DFT results

crystal & symmetry & method & density ρ [g/cm^3] & energy relative to competing phases [meV/atom] & crystal binding energy relative to isolated atoms [eV atom⁻¹] & DOS(E$_F$) [per eV per atom] \\
\hline
KNb$_4$O$_4$F$_2$ & P4/mmm, #123 & DFT-r2SCAN & 5.74 & 189 & 5.97 & 0.16 \\